DFT results

compound; symmetry; system; theory; remark; result
copper(II) tantalate; P-1, triclinic; (100) slab, 3.6 Å thin film; r²SCAN+rVV10; not the ground state; magnetic moment per atom 0.11 Bohr magnetons per atom
Ca2PtP; Amm2; (010) surface, 6.4 Å film; HSE06 hybrid DFT; -; calculated band gap 0.00 eV